DFT results

bare Cu(111) versus methylated amorphous SiO2 (a model of SiOCH), with 2.8 Si-CH3 and 1.4 OH per nm², initial uptake of RuO4 after the inhibitor 2,2,6,6-tetramethyl-3,5-heptanedione (enol) (100 Pa; a layer with a one-molecule gap in each cell wherever it stays), precursor at 10 Pa
functional: transition-state theory on optB88-vdW//r²SCAN+rVV10 (no better than guessing on published processes)
remark: r2SCAN+rVV10 missed its lab check on sticking probabilities; first steps on ideal surfaces, not a film's selectivity; one patch of a glass that a learned potential made; the slab may have a lower form; this approach missed its lab check on selectivity; uptake on Cu(111) may be too high; uptake on SiOCH may be too low
log10 of the uptake rate ratio of Cu(111) to SiOCH at 150 °C: 12.0
log10 of the uptake rate ratio of Cu(111) to SiOCH at 250 °C: 10.5
log10 of the uptake rate ratio of Cu(111) to SiOCH at 350 °C: 9.5